Task: estimate the the Bethe-Salpeter equation (on r²SCAN's bands) result for Rb2SeBr6 (space group Fm-3m, cubic) (gap: G0W0).
Answer: lowest singlet exciton binding energy from the Bethe–Salpeter equation 0.697 eV, energy of the first bright exciton relative to the lowest singlet 41 meV, first bright exciton's total oscillator strength 1.16 per nm³, lowest bright exciton oscillator strength for optimally polarised light 1.2 per nm³ and exciton singlet–triplet splitting 494.5 meV

Q: What does r²SCAN give for Ba3Rh(CN)3 (space group P63/m, hexagonal) (temperature: 300)?
A: The phonon thermal conductivity κph in the direction where it is highest, from the Boltzmann equation with r2SCAN at 300 K is 2.62 W/m·K, the smallest principal value of the lattice thermal conductivity tensor at 300 K calculated with the r²SCAN functional is 1.43 W/m·K, the r2SCAN anisotropy ratio (max/min) of the lattice thermal conductivity κL at 300 K is 1.8, the isotopically pure average lattice thermal conductivity at 300 K (r2SCAN, BTE) is 1.83 W/m·K, the r2SCAN average phonon linewidth-to-frequency ratio at 300 K is 5.0 % and the ratio of coherence conductivity κc to total lattice thermal conductivity κL at 300 K (BTE with the r2SCAN functional) is 11 %.

Task: estimate the PBEsol result for Ir4ZnB3 (space group Pmmm) (wavelength: 633, thickness: 10).
Answer: average C_abs/V of a small sphere in water (λ = 700–1350 nm) 7.9 μm² per μm³ and ⟨ε2^inter⟩ (λ = 800–2500 nm) 22.1

Task: estimate the r²SCAN+rVV10 result for BaHF (barium fluorohydride) (space group P4/nmm, tetragonal).
Answer: total magnetic moment per atom 0.00 Bohr magnetons per atom

Q: What does r²SCAN give for the cesium sodium nickel arsenide CsNaNi4As4 (space group P4/mmm, tetragonal)?
A: The spin polarization P of the electric current (P < 0 for minority spin) is 0.0 %, the smallest principal plasma frequency is 1.22 eV, the largest plasma energy ħω_p along any direction is 5.14 eV, the ρλ product is 14.0 10⁻¹⁶ Ω m², the best-axis ρλ product is 9.6 10⁻¹⁶ Ω m² and the resistivity × electron MFP, worst axis is 155.0 10⁻¹⁶ Ω m².

Task: estimate the r²SCAN result for the barium cadmium antimonide BaCdSb2 (space group I4/mmm, tetragonal).
Answer: total magnetic moment per atom 0.00 Bohr magnetons per atom

Task: estimate the r²SCAN+rVV10 result for the radium nickel oxide RaNiO2 (space group Cmcm, orthorhombic).
Answer: theoretical bandgap energy 0.88 eV

Task: estimate the r²SCAN result for stillwellite-type strontium boroarsenate.
Answer: frequency of the highest optical mode at q = 0 neglecting LO–TO splitting 1159 1/cm